{"compound": "ordered EuI₁.₅Br₀.₅", "space_group": "Pmc2₁", "method": "r²SCAN+rVV10", "G-modulus [GPa]": 12, "tensile modulus [GPa]": 31}
{"compound": "Ni₂SeBr₂", "space_group": "P6₃/mmc", "method": "r²SCAN+rVV10", "calculated minimum direct band gap [eV]": 1.66}